Simulation summary

ScAlSi in Cmcm by HSE06 (remark: without LO-TO splitting) -> highest zone-center phonon frequency 400 cm-1
LaLuZrGa2 in I-4m2, under 2 GPa by HSE06 (remark: without LO-TO splitting) -> highest zone-center phonon frequency 220 cm-1